First-principles data

- KS3Ta (#4): r2SCAN+rVV10 E_f -1.29 eV atom⁻¹